Formula; Theory; d_min(adatom–Ag) at the saddle point of the lowest-energy hopping path [Å]; Transition-state height above the clean surface's topmost atom, for the lowest-barrier hop [Å]; q_Bader at the saddle point of the easiest hop [e]; Absolute Hirshfeld spin moment of the adatom at the saddle point of the easiest hop [μ_B]
single tin atom on the (111) face of silver; r2SCAN+rVV10; 2.69; 2.12; 0.32; 0.00